Simulation summary

Compound	Symmetry	Method	E_form [eV/atom]
Zr6N	P-31m	r²SCAN+rVV10	-0.59
Pt3Zr(SO4)4	P1	r2SCAN	-1.22
Sr2Ag5In3	Ibam	r2SCAN	-0.29
Mn5Co6Ge	Immm	r2SCAN	-0.17